First-principles data

## V2AgO6 in No. 15
r2SCAN+U results
heat of formation: -1.84 eV per atom

## Be5SeS4 in No. 160
HSE06+D3 results
volume per atom: 14.3 A^3/atom

## Be4SiN4 in No. 58
DFT-HSE06 results
calculated minimum direct band gap: 5.93 eV
calculated density: 2.99 g/cc
E_hull (compound itself excluded from the hull): 43 meV/atom

## Ba4GeO(1 0 0) in No. 63
DFT-r2SCAN results
E_vac − E_F: 2.17 eV

## Al2CoO4 in No. 62
r2SCAN+U+rVV10 results
calculated density: 4.24 g/cc
E_hull (compound itself excluded from the hull): 136 meV/atom
expt.: Al2CoO4 (Fd-3m): density 4.37 g/cm³ (293 K)

## orthorhombic perovskite GaHoO3(1 0 0)
DFT-r2SCAN results
surface energy: 1.50 J/m^2

## half-Heusler NbRuSb in F-43m
the study of doping limits (r2SCAN, against HSE06's band edges) results
p-type doping limit above the VBM: -0.10 eV
n-type doping limit (E_CBM − E_F): -0.40 eV

## W2HfB3 in No. 63
DFT-r2SCAN results
volume per atom: 11.0 A^3/atom

## Al3OsLu2(21-30) in No. 194
DFT-r2SCAN results
E_vac − E_F: 3.70 eV

## PtPd5Te4 in No. 5
DFT-PBEsol results
heat of formation: -0.37 eV per atom

## Rb2Cu3O4 in C2/m
r2SCAN+U results
calculated density: 4.59 g/cc
E_hull (compound itself excluded from the hull): 33 meV/atom

## Hf2Al2CuN5 in No. 166
DFT-r2SCAN results
total magnetic moment per atom: 0.00 Bohr magnetons per atom

## Sn2NiCa in No. 63
DFT-r2SCAN results
total magnetic moment per atom: 0.00 Bohr magnetons per atom

## InLa3O6 in No. 36
an optimally tuned hybrid with spin-orbit coupling results
calculated bandgap energy: 4.84 eV

## Zn23CuO24(2 0 -1) in No. 12
DFT-r2SCAN results
surface energy: 1.01 J/m^2

## MoSi2-type Ni2Ta(1 1 0)
RPBE results
CO adsorption energy (RPBE): -1.38 eV

## TaPaK2O6 in No. 225
DFT-r2SCAN results
calculated density: 6.69 g/cc
E_hull (compound itself excluded from the hull): 6 meV/atom
cohesive energy: 6.45 eV per atom

## tausonite (TiSrO3), face: (1 0 0), rich: Sr
r2SCAN+rVV10 results
surface formation energy of the most stable termination of the (100) facet at the upper limit of the strontium chemical potential: 0.88 J/m^2

## V7Ti16PdO40 in No. 2
DFT-HSE06 results
heat of formation: -2.97 eV per atom

## Mg7YSr3LiN8 in No. 156
DD-RSH-CAM with spin-orbit coupling results
calculated bandgap energy: 3.51 eV

## BiAuOs2Hf3 in No. 139
DFT-r2SCAN results
remark: with spin-orbit coupling
E_hull (compound itself excluded from the hull): 92 meV/atom

## Ca16NdCu31O64 in P-1
r2SCAN+U results
calculated density: 5.05 g/cc
E_hull (compound itself excluded from the hull): 23 meV/atom

## Mo2HfO6 in No. 14
r2SCAN+U results
heat of formation: -2.62 eV per atom

## RhBi2 in P-1, (100) surface
the study of adsorption in BEEF-vdW (on RPBE's structures) results
σ(E_ads) of OH from the BEEF-vdW ensemble: 0.25 eV
σ(E_ads) of OOH from the BEEF-vdW ensemble: 0.33 eV
σ_BEEF-vdW(ΔE_ads(OH) − ΔE_ads(OOH)): 0.16 eV